Simulation summary

We ran PBEsol on HSE06 geometries on Ti-site Cu in anatase TiO2 (I41/amd) (charge -2, spin 1/2, about C2v symmetry, nucleus: Ti with 6 O at 1.85 to 2.01 Å, 3.72 Å from the atom with the most spin, mean of 2 alike) (remark: hardly checked against measurements for such a metal) and found that its ⁴⁷Ti isotropic hyperfine coupling constant is -0.77 MHz and its ⁴⁷Ti anisotropic hyperfine coupling b (A∥ = a + 2b) is -0.49 MHz.